β-Si3N4(0001) with 6.0 NH2 and 6.0 NH per nm², N atom (in C8H20N3W; bonded to C and W; one of 2 alike) of the adsorbed product of the step N-W(NtBu)2(NMe2)* + NH3 → N-W(NtBu)2(NH2)* + HNMe2 (earlier: W(NtBu)2(NMe2)2 binds at N-H and loses NMe2 as HNMe2), coverage 0.67 per nm²
functional: HSE06 ΔSCF on r2SCAN+rVV10 geometries
remark: its lab check passed, but had no case like this; the product may have lower forms
core-level N 1s binding energy (from the vacuum level of the adsorbate-free surface, calibrated to one measured line): 401.21 eV
core-level N 1s binding-energy shift (relative to the substrate's own line): 0.78 eV